DFT (r2SCAN) gives Mg4GaSn4 (I4/mmm, #139) a Ga–Sn nearest-neighbor distance of 3.05 Å and a Mg–Sn nearest-neighbor distance of 3.08 Å.
DFT (r2SCAN) gives juangodoyite Na2Cu(CO3)2 an electron effective mass of 15.00 m_e.
DFT (r2SCAN) gives Li2La2Ge3 (Cmcm, #63) a mean imaginary part of the interband dielectric function from 800 to 2500 nm of 17.
DFT (r2SCAN) predicts that HfZrNiSi2 (C2/m, #12) has a density of electronic states at ε_F of 0.60 per eV per atom.
DFT (r2SCAN) predicts that YAlSi (Cmcm) has a L* of 77, a CIELAB a* of 1, a CIE b* of -2 and a CIELAB chroma C* of 2.
r2SCAN+rVV10 predicts that Tl2BaCeCl8 (Pmmm) has an electron effective mass along [100] of 7.2 m_e.
DFT (r2SCAN) gives SrAuZn2Al (I4mm, #107) a bare plasma frequency ω_pl of 5.34 eV, a root mean square (RMS) electron velocity on the Fermi surface of 7.03 ×10⁵ m/s, a ρ_0λ product of 13.4 ×10⁻¹⁶ Ω m², a minimum unscreened plasma frequency of 5.34 eV, a maximum plasma energy ħω_p of 5.35 eV and a figure of merit ρλ along the optimal transport axis of 12.5 ×10⁻¹⁶ Ω m².
hybrid DFT (HSE06) gives CeEuOS2 (P4/nmm, #129) a computed energy gap for one spin direction of 2.72 eV.
DFT (r2SCAN) gives Ca4As2N (I4/mmm, #139) a 3d-projected local density of states at the Fermi level per eV per calcium atom of 0.13, a 4s-projected local density of states at the Fermi level per eV per arsenic atom of 0.004, a 4p-projected local density of states at the Fermi level per eV per arsenic atom of 0.86 and a 2p-projected local density of states at the Fermi level per eV per nitrogen atom of 0.69.
r2SCAN+U gives Sr2GaWO6 (P21/c) a μ_W of 0.43 Bohr magnetons.
r2SCAN shifted to the HSE06 gap gives RbAcPdO3 (C2/m) a long-wavelength refractive index of 2.13, an optical dielectric constant of 4.52, a refractive index n (λ = 589 nm) of 2.23, a static electronic birefringence of 0.289, a birefringence at a wavelength of 589 nm of 0.403 and a threshold energy for direct absorption of 1 per micrometer of 3.10 eV.
r2SCAN+rVV10 gives GaBi (Cmcm) an ε_2^inter(0.5 eV) of 86, an ε_2^inter(0.75 eV) of 59, an ε_2^inter(1 eV) of 38, an ε_2^inter(1.25 eV) of 35, an ε_2^inter(1.5 eV) of 32 and an ε_2^inter(2 eV) of 16.
DFT (r2SCAN) gives Pd8Au (I4/mmm, #139) a rigidity modulus of 46.7 GPa, an E of 129 GPa, a Poisson's ratio of 0.38, a theoretical density of 12.7 g/cm³, a modulus of hydrostatic compression of 180 GPa and a universal anisotropy index A^U of 1.1.
hybrid DFT (HSE06) gives PbMoP2O8 (C2/c) a computed VBM–CBM gap of 1.87 eV.
r2SCAN+U+rVV10 predicts that CsIn2TiBr6 (Cm, #8) has a heat of formation of -1.30 eV per atom.
DFT (r2SCAN) predicts that Sc3Pd5In (P63/mcm, #193) has a volume per atom of 17.4 A^3/atom.